First-principles data

According to DFT (r2SCAN), the Ce-Ir-Al compound Ce<sub>2</sub>Ir<sub>3</sub>Al<sub>9</sub> (Cmcm) has a bulk modulus of 127 GPa.